Computed values

Crystal	Space group	Case	Theory	Volume [Å³/atom]
monoclinic ordered Ge0.5Si0.5O2	C2	at a pressure of 3 GPa	DFT (LDA)	13.0